Simulation summary

When PtSbSe₄ (space group C2/m, #12) is calculated with r²SCAN+rVV10, the layer spacing in the crystal is 5.83 Å and the shortest contact between layers is 3.59 Å.